Simulation summary

[r²SCAN on HSE06 geometries] wurtzite AlN in P63mc, B on Al's site next to Mg on Al's site, charge 0, spin 1/2, about Cs symmetry, nucleus: Al with 4 N at 1.84 to 1.89 Å, 1.89 Å from the atom with the most spin, mean of 2 alike (remark: the isotropic part lacks core polarization): isotropic ²⁷Al hyperfine coupling a = -28.0 MHz, axial ²⁷Al hyperfine coupling b (A∥ = a + 2b) = 0.88 MHz